Computed values

crystal  space group  method  heat of formation [eV per atom]
Hf2SnS4Se2  P3m1  r²SCAN+D3(BJ)  -1.37
Ga2Mn  P4/mmm, no. 123  DFT-PBEsol  -0.19
Co2Fe2Mn3  Fmmm, no. 69  DFT-PBEsol  0.10
Bi2HgSn2  I4/mmm, no. 139  DFT-PBEsol  0.12